Calculated properties

the (100) surface of body-centred tetragonal (P42/mnm) GaN (with water at a chemical potential of -1.5 eV from a free molecule's energy at 0 K, lowest termination found) was studied in r²SCAN+rVV10 (remark: not checked against measurements), where its water coverage equals 5.7 H2O per nm².